First-principles data

compound; symmetry; system; functional; remark; result
SbGa3P4; P3m1, No. 156; -; LDA; -; min. optical phonon freq. at Γ (imag. as negative) -34.19 1/cm
PbSrO2; Pmmn, No. 59; -; r2SCAN; -; "min. optical phonon freq. at Γ (imag. as negative) 20.85 1/cm; direction-averaged optical dielectric constant 4.485; orientationally averaged refractive index in the long-wavelength limit 2.118"
Sn3AsO4F3; R3; on the lattice of Sn3PO4F3; PBEsol; -; "min. optical phonon freq. at Γ (imag. as negative) 62.04 1/cm; direction-averaged optical dielectric constant 4.056; orientationally averaged refractive index in the long-wavelength limit 2.014; birefringence (ne − no) 0.043"
ordered LiSe0.75S0.25; P3m1, No. 156; +5.4% shear strain between [0001] and [11-20]; MACE-MPA-0 (machine-learned potential); -; min. optical phonon freq. at Γ (imag. as negative) 24.92 1/cm
PbZnSr2S4; P2/m, No. 10; -; r2SCAN; -; "min. optical phonon freq. at Γ (imag. as negative) -104.5 1/cm; direction-averaged optical dielectric constant 6.219; orientationally averaged refractive index in the long-wavelength limit 2.494"
HfSi2GeO8; Cmm2, No. 35; -; MACE-MPA-0 (machine-learned potential); -; min. optical phonon freq. at Γ (imag. as negative) 112.6 1/cm
tetragonal zircon VBiO4; I41/amd, No. 141; +2.25% biaxial strain in the (001) plane, other dimensions held; PBEsol; -; min. optical phonon freq. at Γ (imag. as negative) 34.42 1/cm
K2CsBr3; I4/mmm, No. 139; -; r2SCAN; -; "min. optical phonon freq. at Γ (imag. as negative) 25.27 1/cm; direction-averaged optical dielectric constant 2.435; orientationally averaged refractive index in the long-wavelength limit 1.560; birefringence (ne − no) -0.002"
cubic TiS2; Fd-3m, No. 227; -; LDA; -; min. optical phonon freq. at Γ (imag. as negative) 103.1 1/cm
CuLi5; P4/mmm, No. 123; -; r2SCAN; -; min. optical phonon freq. at Γ (imag. as negative) 68.08 1/cm
PbSn5As6; Cm, No. 8; -; PET-MAD-S 1.6+D3(BJ) (machine-learned potential); -; min. optical phonon freq. at Γ (imag. as negative) 35.75 1/cm
ordered SrZn1.5Cd0.5O3; C2, No. 5; -; SevenNet-l3i5 (machine-learned potential); -; min. optical phonon freq. at Γ (imag. as negative) 34.78 1/cm
AlAgO2; I-42d, No. 122; -; vdW-DF; -; min. optical phonon freq. at Γ (imag. as negative) 61.45 1/cm
Pd5Fe4; I4/mmm, No. 139; -; MACE-MPA-0 (machine-learned potential); -; min. optical phonon freq. at Γ (imag. as negative) 75.47 1/cm
SnPb2MgSe4; C2/m, No. 12; at 2 GPa; PET-OMat-S (machine-learned potential); -; min. optical phonon freq. at Γ (imag. as negative) 47.06 1/cm
ZnAuPd; Cm, No. 8; -0.75% biaxial strain in the (001) plane; PET-OMat-S (machine-learned potential); -; min. optical phonon freq. at Γ (imag. as negative) 65.21 1/cm
Ag3SO4F; P-43m; -3% uniaxial strain along [110]; PBEsol; -; min. optical phonon freq. at Γ (imag. as negative) 23.72 1/cm
ordered HfAuIn0.25Ga0.75; P-43m, No. 215; at 4 GPa; PBEsol; -; min. optical phonon freq. at Γ (imag. as negative) 82.61 1/cm
Hg2Cd4Se2TeS3; C2, No. 5; at 6 GPa; Stillinger-Weber (force field); -; min. optical phonon freq. at Γ (imag. as negative) 69.48 1/cm
Au2Cs3Br; Immm, No. 71; at 2 GPa; vdW-DF3-opt2; -; min. optical phonon freq. at Γ (imag. as negative) 15.36 1/cm
hexagonal MoP; -; +2.4% shear strain between [11-20] and [0001]; optB88-vdW; -; min. optical phonon freq. at Γ (imag. as negative) 364.3 1/cm
KSnS3; P-1; -4.5% biaxial strain in the (001) plane, other dimensions held; PBEsol; -; min. optical phonon freq. at Γ (imag. as negative) 64.60 1/cm
Sc3Te2Se; P-3m1, No. 164; -; LDA; -; min. optical phonon freq. at Γ (imag. as negative) 102.9 1/cm
O; P42/mnm, No. 136; at 3 GPa; HSE06+D3; doubtful: two programs disagree under rVV10; min. optical phonon freq. at Γ (imag. as negative) 40.81 1/cm
NaCaAt3; P63/mmc; at 3 GPa; r2SCAN+D4; -; "min. optical phonon freq. at Γ (imag. as negative) -69.61 1/cm; direction-averaged optical dielectric constant 4.246; orientationally averaged refractive index in the long-wavelength limit 2.061; birefringence (ne − no) -0.065"
Mo2W; Fmmm, No. 69; on the lattice of NbMo2; PBEsol; -; min. optical phonon freq. at Γ (imag. as negative) 128.1 1/cm
AlGa2PSb2; P3m1, No. 156; +2% biaxial strain in the (10-10) plane, other dimensions held; r2SCAN; -; min. optical phonon freq. at Γ (imag. as negative) 49.36 1/cm
CuNO3; R-3c; -; PBEsol; -; min. optical phonon freq. at Γ (imag. as negative) 108.6 1/cm
AgNi4; R-3m, No. 166; on the lattice of Pd4Ag; PET-OMat-S (machine-learned potential); -; min. optical phonon freq. at Γ (imag. as negative) -41.24 1/cm
InAgZr; F-43m, No. 216; -; r2SCAN; -; min. optical phonon freq. at Γ (imag. as negative) 151.7 1/cm
Sc2Sr3O5S; P4/mmm, No. 123; +2.25% biaxial strain in the (001) plane; PBEsol; -; "min. optical phonon freq. at Γ (imag. as negative) -53.57 1/cm; direction-averaged optical dielectric constant 4.671; orientationally averaged refractive index in the long-wavelength limit 2.161; birefringence (ne − no) -0.013"
Ga2CoNb; P4/mmm, No. 123; -; r2SCAN; -; min. optical phonon freq. at Γ (imag. as negative) 113.8 1/cm